Calculated properties

* H diffusion along the Mo(110)/N-terminated TiN(111) coincidence interface, periodic interface cell with 14:13 surface cells, 0.8° between the lattices, TiN strain 0.2% × -2.7%: r2SCAN (remark: this method missed its lab check; an idealized interface) Q = E_f + Em along [-111] (E_f = 0 if no defect must form) 0.71 eV, Q = E_f + Em along [1-12] (E_f = 0 if no defect must form) 0.71 eV, activation energy in the easiest direction minus the bulk value 0.54 eV, effective boundary activation energy with segregation, Qgb + E_seg, minus the bulk activation energy (lowest-Q direction) -0.21 eV
* diamond cubic Si (Fd-3m), interstitial Cu, neutral, 1 unpaired electron, 1e20 defects/cm³: r²SCAN + T-matrix and Boltzmann transport (remark: this method missed its lab check; leaves out scattering by the defect's spin or reorientation; sensitive to a small gap between the defect's levels) mode-averaged phonon-defect scattering rate at 1 THz with only the interatomic force constants (IFCs) perturbed 0.049 ns⁻¹, mode-averaged phonon-defect scattering rate at 1.5 THz with only the interatomic force constants (IFCs) perturbed 0.29 ns⁻¹, mode-averaged phonon-defect scattering rate at 2 THz with only the interatomic force constants (IFCs) perturbed 1.2 ns⁻¹, mode-averaged phonon-defect scattering rate at 3 THz with only the interatomic force constants (IFCs) perturbed 42 ns⁻¹, mode-averaged phonon-defect scattering rate at 4 THz with only the interatomic force constants (IFCs) perturbed 81 ns⁻¹, mode-averaged phonon-defect scattering rate at 6 THz with only the interatomic force constants (IFCs) perturbed 21 ns⁻¹
* an adlayer of CH3 on Al-terminated D023-ZrAl3(110), 1.47 nm² cell: rev-vdW-DF2 (remark: not checked against measurements; the surface itself rearranges; at best metastable in rev-vdW-DF2; may be far too high, as forms that rebuild the surface were set aside) integral adsorption energy per adsorbate at 12.2 nm⁻² (negative if bound) -1.56 eV
* 4H-CSi, point defect Ru_Si, 4H structure, h site of the Si sublattice, defect charge +1, 1 unpaired e⁻, scattering by free carriers omitted, mean over directions: PBEsol (partly with r²SCAN force constants) + T-matrix and Boltzmann transport (remark: the same calculation in r2SCAN missed its lab check on dopants that give free carriers; the defect's scattering is probably a little low; leaves out scattering by the defect's spin or reorientation; rough, as its electronic state depends on the k-points; the force constants are rough; sensitive to a small gap between the defect's levels) κph (T = 300 K, n_def = 1 × 10¹⁷ cm⁻³) 420 W/mK, lattice thermal conductivity κL (300 K, 1e18 defects/cm³) 385 W/mK, lattice thermal conductivity (LTC) with 1 × 10^19 defects/cm^3 at T = 300 K 290 W/mK, lattice thermal conductivity κL (300 K, 1e20 defects/cm³) 154 W/mK
* gas-phase ligand-exchange reaction TiF4 + BBr3 → TiBrF3 + BBr2F: CCSD(T)//ωB97X-D3(BJ) (remark: not checked against measurements) enthalpy of reaction at 298 K -41.8 kJ mol⁻¹
* Si–N bond cleavage by aqueous OH⁻ in the silicon nitride cluster model SiF3-NHSiH3, extra explicit waters: 6, etchant: 1 M, mechanism: associative: ωB97M-V/SMD//B3LYP-D4 (remark: this method missed its lab check; ωB97M-V's Si-N barriers are far below those from measured etch rates) ΔE‡_elec(gas) contribution to ΔG‡ (25 °C) 115.1 kJ mol⁻¹, implicit solvation contribution to the free energy barrier at 25 °C -35.2 kJ mol⁻¹, ΔZPE term of the free-energy barrier ΔG‡ at 25 °C -16.6 kJ mol⁻¹, thermal enthalpy term in the activation free energy at 25 °C -1.2 kJ mol⁻¹, entropic component of the activation free energy (−TΔS, 25 °C) 1.2 kJ mol⁻¹
* C-type La2O3, point defect Al_i: r2SCAN (remark: this charge state isn't settled) Al–O nearest-neighbour bond length for charge +3 1.76 Å, Al–O nearest-neighbour bond length for charge +1 1.81 Å
* Si at the coherent Cu(111)/bilayer h-BN interface, area per solute 0.66 nm², supercell with 1:1 surface cells, rotation angle 0°, in-plane strains in BN of 0.7% and 0.7%: rev-vdW-DF2 (remark: not checked against measurements; an idealized interface, with no sites tried inside the BN) solute segregation energy to the lowest-energy site from a substitutional site in bulk Cu (negative if bound) -0.34 eV
* substitutional C on an O site with added H near the amorphous Al2O3/amorphous InGaZn4O7 interface, in the amorphous InGaZn4O7, 6.6 Å away from interface 1: TASK (remark: one site in one model; the passivant doesn't stay bonded at the defect; includes a wider rearrangement of the stack; an unsure charge correction; its depth differs with its charge; the same calculation in HSE06 missed its lab check) (+7/+5) charge transition level above the VBM of amorphous InGaZn4O7 1.06 eV
* amorphous InGaZnO4 bearing OH, in a rearranged configuration, recoil ejection of Zn from the surface, single recoil event of 14.99 eV, Zn knocked outward at 0° to the surface normal, starting 1.66 Å below the highest atom, 4 Zn-O bonds to the substrate, 1.16 nm² supercell at 0 K: r²SCAN molecular dynamics (remark: a learned potential made the glass) θ of ejected ZnO(OH) (from the normal, on clearing the surface) 29 °, surface-parallel component of the ZnO(OH) translational energy at escape 0.45 eV, rotational and vibrational kinetic energy of ZnO(OH) on leaving the surface 2.27 eV, slab kinetic energy as ZnO(OH) clears the surface 1.89 eV, maximum slab-atom displacement d_max as the ZnO(OH) clears the surface 2.17 Å
* previously adsorbate-free noncrystalline Al2O3 surface in which 9.9 oxygen atoms per nm² have been exchanged for sulfur, periodic surface cell, 1.11 nm² in area: r²SCAN+rVV10 (remark: a rebuilt layer, which a real surface needn't reach; one patch of a glass that a learned potential made; the slab may be too thin) Q_Bader (mean, before modification) of surface Al that ends up bonded to 1 added S 2.58 e, mean net atomic charge (Bader) after modification, surface Al with 1 added S neighbours 2.55 e, dbb(Al–O), mean over intact back bonds, before modification, surface Al bonded to 1 added S 1.820 Å, mean d(Al–O) of intact back bonds, post-modification, surface Al with 1 added S 1.865 Å
* reaction Hf(N(CH3)2)Cp(NH)* → Hf(HN(CH3)2)CpN* on Hf/N-terminated HfN(100): r²SCAN+rVV10//rev-vdW-DF2 (remark: the same calculation in rev-vdW-DF2 missed its lab check) activation energy (Ea) relative to the adsorbed reactant state 2.88 eV
* one N atom on free-standing monolayer h-BN with a six-atom pore (one ring) whose 6 edge atoms are each terminated by one H: RPBE-D3(0) on r²SCAN+rVV10 geometries (remark: r2SCAN+rVV10 missed the one such barrier measured; changing places with one of the sheet's atoms may be far easier; partly strain, at r2SCAN+rVV10's lattice constant) saddle-point energy for passage through the sheet relative to the isolated atom 0.46 eV, ETS for penetration relative to ½ N2 5.49 eV, transmission transition-state energy referenced to the adsorbed atom on the undefected layer 0.88 eV
* CH2CCHC* dissociation to CH2C* + CHC* on Ni2Al3(10-11)-Al: optB88-vdW//rev-vdW-DF2 (remark: not checked against measurements) reaction energy with each species adsorbed separately 0.10 eV
* reaction Pt(acac)2(g) → Pt(s) + 3 C2H2(g) + 4 CO(g) + 4 H2(g), acac: acetylacetonate: CCSD(T) with measured sublimation enthalpies ΔrH(298 K) 8.67 eV
* Si–N bond cleavage by aqueous HF2⁻ in the silicon nitride cluster model Si(NH2)3-NH2, extra explicit waters: 6, etchant: 1 M, mechanism: associative: r²SCAN-D4/SMD//B3LYP-D4 (remark: this method missed its lab check; ωB97M-V's Si-N barriers are far below those from measured etch rates) ΔG‡ at 25 °C (maximum rise in G from the reactants or any prior minimum) 26.4 kJ mol⁻¹, log10 of the pseudo-first-order Eyring rate constant per bond in s⁻¹ at 25 °C and 1 mol/L etchant 8.2